Simulation summary

Within DFT (PBEsol), Hf₈InGaC₄Te₂ [Imm2] is found to have an average volume per atom of 16.8 Å³ per atom. CaBiSbO₄ [C2/m] was studied in DFT (r2SCAN), where its average volume per atom equals 16.8 Å³ per atom. CaMg₄Ag₂ [P4₂/mnm] was studied in PET-OMAD-S (machine-learned potential), where its average volume per atom equals 22.4 Å³ per atom. Ta2BSe2 [R-3m] was studied in rVV10, where its average volume per atom equals 18.4 Å³ per atom. Within DFT (PBEsol), SrGeH6 [R-3m] is found to have an average volume per atom of 9.9 Å³ per atom. Within EAM (force field), AuCu₂ [I4₁/amd] is found to have an average volume per atom of 13.3 Å³ per atom. Within DFT (PBEsol), Pt₂PdCu₃ [P4/mmm] is found to have an average volume per atom of 13.2 Å³ per atom. CaTiF6 [R-3m] was studied in DFT (PBEsol), where its average volume per atom equals 12.0 Å³ per atom. Al3GaPAs2Sb [P1] was studied in DFT (PBEsol), where its average volume per atom equals 23.6 Å³ per atom. AgCu₇ [I4/mmm] was studied in DFT (PBEsol), where its average volume per atom equals 12.0 Å³ per atom. HfZrNb₂N₄ [P3m1] was studied in DFT (PBEsol), where its average volume per atom equals 11.0 Å³ per atom. Within DFT (r2SCAN), LaSe2 [Immm] is found to have an average volume per atom of 29.8 Å³ per atom.